Computed values

La-Au-Zn-Sn compound LaAuZn2Sn (I4mm) / PET-MAD-S 1.6 (machine-learned potential) / atomic volume 21.8 A^3/atom